| crystal | case | method | remark | result |
|---|---|---|---|---|
| bare TiN(100) surface | TiI4 adsorbed on a full inhibitor layer of butanethiol (bound by BuSH → C4H9S* + ½ H2; 5.6 per nm²), less one molecule per cell,, 1.78 nm² cell | transition-state theory on optB88-vdW//r²SCAN+rVV10 | not checked against measurements; the reference layer relaxed to a lower form; with estimated vibrations | decadic logarithm of the molecular desorption rate constant in s⁻¹ at 250 °C 11.7; decadic logarithm of the molecular desorption rate constant in s⁻¹ at 400 °C 13.0 |
| Cl-terminated Si(100)-(2×1), one Cl per surface dimer atom | tricarbonyl(trimethylenemethane)ruthenium adsorbed, 1.18 nm² cell | transition-state theory on optB88-vdW//r²SCAN+rVV10 | not checked against measurements | decadic logarithm of the molecular desorption rate constant in s⁻¹ at 150 °C 12.4 |
| clean Cu(111) | hydridodimethylaluminium adsorbed on a full inhibitor layer of aniline (bound by aniline → C6H6N* + ½ H2; 5.4 per nm²), 1.48 nm² cell | transition-state theory on rev-vdW-DF2//r²SCAN+rVV10 | not checked against measurements; with estimated vibrations | decadic logarithm of the molecular desorption rate constant in s⁻¹ at 150 °C 12.9 |
| clean Ru(0001) | (tert-butylimido)tris(dimethylamido)tantalum adsorbed on a full inhibitor layer of butanethiol (bound by BuSH → C4H9S* + ½ H2; 5.7 per nm²), less one molecule per cell,, 1.57 nm² cell | transition-state theory on optB88-vdW//r²SCAN+rVV10 | not checked against measurements; with estimated vibrations | decadic logarithm of the molecular desorption rate constant in s⁻¹ at 150 °C 8.9; decadic logarithm of the molecular desorption rate constant in s⁻¹ at 250 °C 11.0; decadic logarithm of the molecular desorption rate constant in s⁻¹ at 350 °C 12.4 |
| methylated amorphous SiO2 (a model of SiOCH), with 2.8 Si-CH3 and 1.4 OH per nm² | Si(NCO)4 adsorbed, 1.45 nm² cell | transition-state theory on rev-vdW-DF2//r²SCAN+rVV10 | not checked against measurements; one patch of a glass that a learned potential made; the slab may have a lower form | decadic logarithm of the molecular desorption rate constant in s⁻¹ at 150 °C 12.4 |
| clean W(110) | bis(tert-butylimido)bis(dimethylamido)molybdenum adsorbed on a full inhibitor layer of butanethiol (bound by BuSH → C4H9S* + ½ H2; 6.1 per nm²), 1.48 nm² cell | transition-state theory on optB88-vdW//r²SCAN+rVV10 | not checked against measurements; with estimated vibrations | decadic logarithm of the molecular desorption rate constant in s⁻¹ at 150 °C 11.3; decadic logarithm of the molecular desorption rate constant in s⁻¹ at 250 °C 12.9 |
| OH-terminated amorphous HfO$_{2}$ (6.7 OH nm⁻²) | HfCl4 adsorbed on a full inhibitor layer of p-toluidine (bound by toluidine + OH* → C7H8N* + H2O; 4.2 per nm²), 1.19 nm² cell | transition-state theory on optB88-vdW//r²SCAN+rVV10 | not checked against measurements; one patch of a glass that a learned potential made; with estimated vibrations | decadic logarithm of the molecular desorption rate constant in s⁻¹ at 150 °C 11.5; decadic logarithm of the molecular desorption rate constant in s⁻¹ at 250 °C 12.4; decadic logarithm of the molecular desorption rate constant in s⁻¹ at 350 °C 13.1 |